amorphous InGaZnO4 of low density (5.24 g/cm³), O atom (bonded to 2 In and 1 Ga; 3.49 Å from the defect) at an O vacancy (charge 0; the missing O was bonded to 2 In and 1 Ga; nearest metals In at 1.7 Å, In at 1.8 Å, Ga at 2.2 Å, Ga at 2.9 Å and In at 3.4 Å) | LAK on r²SCAN geometries (remark: such values missed their lab check; a learned potential made the glass) | ¹⁷O C_Q 4.54 MHz